With PBEsol ΔSCF on r2SCAN+rVV10 geometries, we obtain for a surface Hf atom (bonded to 6 O, and to O of the adsorbate; 1.8 Å below the adsorbate-free surface's top heavy atom) beside intact adsorbed H2O on hydroxylated monoclinic HfO2(-111), with 2.3 terminal OH and 2.3 bridging OH per nm² (coverage 0.76 per nm²) (remark: its lab check passed, but had no case like this; its calibration, in a metal, may not carry over; less sure for a transition metal in a compound) a core-level Hf 4f7/2 binding energy (from the vacuum level of the adsorbate-free surface, calibrated to one measured line) of 21.12 eV.